Calculated properties

crystal; case; method; remark; E_seg vs. interstitial solute in bulk Ir (E_seg < 0: segregation favored) [eV]
fcc Ir Σ11 (113)[1-10] symmetric tilt grain boundary containing B solute; solute in its most stable interstitial site, area per solute 0.86 nm²; DFT-r2SCAN; this method missed its lab check; -1.12